DFT results

| Formula | Symmetry | System | Theory | Average volume per atom [Å³/atom] |
|---|---|---|---|---|
| HfZrTa2NbC5 | Imm2 | -3% biaxial strain in the (001) plane | r2SCAN | 11.2 |
| hexagonal AlAgY | P63/mmc | - | r2SCAN | 21.6 |